DFT results

Se$_3$Th (space group P2$_1$/m)
functional: r2SCAN+rVV10
energy barrier for interlayer sliding: 3.08 meV/Å²
barrier height for layer gliding (at the higher-barrier gap where there are two): 3.08 meV/Å²

MnGe2I6 (space group P-31m)
functional: r2SCAN+rVV10
energy barrier for interlayer sliding: 1.14 meV/Å²
barrier height for layer gliding (at the higher-barrier gap where there are two): 1.14 meV/Å²